Within PBEsol, Heusler Co2MnSb (Fm-3m) is found to have a Fermi velocity averaged over the Fermi surface of 3.526 10⁵ m/s and a largest single-site spin moment (m_max) of 3.410 μB. L12 GeNi3 was studied in PBE, where its Fermi velocity averaged over the Fermi surface equals 1.592 10⁵ m/s, its free-carrier plasma energy averaged over all directions equals 1.711 eV and its direction-averaged ρλ equals 26.52 10⁻¹⁶ Ω m². Within LDA, HfTe2 (P-3m1, No. 164) (remark: doubtful) is found to have a Fermi velocity averaged over the Fermi surface of 5.200 10⁵ m/s. CuO2Sn (P4mm, No. 99) was studied in rev-vdW-DF2 (remark: doubtful), where its Fermi velocity averaged over the Fermi surface equals 3.655 10⁵ m/s. α-MnTe (P63/mmc) (-3% biaxial strain in the (0001) plane) was studied in PBEsol, where its Fermi velocity averaged over the Fermi surface equals 3.489 10⁵ m/s and its largest single-site spin moment (m_max) equals 3.942 μB. When unstrained MnTe (NiAs type, P63/mmc) is measured, the ordered moment is 5 μB (for Mn). MoN2Ti (P-3m1, No. 164) was studied in r2SCAN+rVV10 (remark: doubtful), where its Fermi velocity averaged over the Fermi surface equals 3.452 10⁵ m/s. HfMoN2 (P-3m1, No. 164) (biaxial ε∥ = +2%, (11-20) plane) was studied in PW91 (remark: doubtful), where its Fermi velocity averaged over the Fermi surface equals 3.198 10⁵ m/s. AlCoMoTi (F-43m, No. 216) was studied in PBE (remark: doubtful), where its Fermi velocity averaged over the Fermi surface equals 2.448 10⁵ m/s. MnO (P42/mmc) was studied in revPBE (remark: not the ground state), where its Fermi velocity averaged over the Fermi surface equals 2.910 10⁵ m/s and its largest single-site spin moment (m_max) equals 3.423 μB. When MnO (Fm-3m) is measured, the ordered moment is 4.892 μB (for Mn, bulk). Hg (P6/mmm) (-1.6% uniaxial strain along [0001]) was studied in LDA, where its Fermi velocity averaged over the Fermi surface equals 10.58 10⁵ m/s. Within PBEsol, Mo2NbNi (Fm-3m, No. 225) (remark: doubtful) is found to have a Fermi velocity averaged over the Fermi surface of 2.128 10⁵ m/s. Within PBE, CuSc (Cmcm, No. 63) (remark: doubtful) is found to have a Fermi velocity averaged over the Fermi surface of 2.595 10⁵ m/s. delta2-MoN was studied in LDA (remark: doubtful), where its Fermi velocity averaged over the Fermi surface equals 3.652 10⁵ m/s. 1T-PtTe2 was studied in PBE (remark: doubtful), where its Fermi velocity averaged over the Fermi surface equals 5.585 10⁵ m/s. InMg (P-6m2, No. 187) was studied in LDA (remark: doubtful), where its Fermi velocity averaged over the Fermi surface equals 11.67 10⁵ m/s. La3Sn (Pm-3m, No. 221) was studied in PBEsol (remark: doubtful), where its Fermi velocity averaged over the Fermi surface equals 3.216 10⁵ m/s. Cu (Fm-3m) (-1% biaxial strain in the (001) plane) was studied in revPBE, where its Fermi velocity averaged over the Fermi surface equals 11.02 10⁵ m/s. GeSi (P63/mmc, No. 194) was studied in LDA, where its Fermi velocity averaged over the Fermi surface equals 11.60 10⁵ m/s. Fe2OS (P-6m2, No. 187) (P = 10 GPa) was studied in PBEsol (remark: doubtful), where its Fermi velocity averaged over the Fermi surface equals 2.112 10⁵ m/s. Within PBE+D3(BJ), AsClCuGa (R3m, No. 160) (remark: doubtful) is found to have a Fermi velocity averaged over the Fermi surface of 5.998 10⁵ m/s. Within r2SCAN, CsCl-type SnSb (Pm-3m) (remark: doubtful) is found to have a Fermi velocity averaged over the Fermi surface of 12.34 10⁵ m/s. Within PBEsol, Cu2InSb (P4/mmm, No. 123) is found to have a Fermi velocity averaged over the Fermi surface of 9.814 10⁵ m/s. Within LDA, YPb2 (P6/mmm) is found to have a Fermi velocity averaged over the Fermi surface of 6.014 10⁵ m/s. Within PBEsol, L12 Ni3Si is found to have a Fermi velocity averaged over the Fermi surface of 1.620 10⁵ m/s.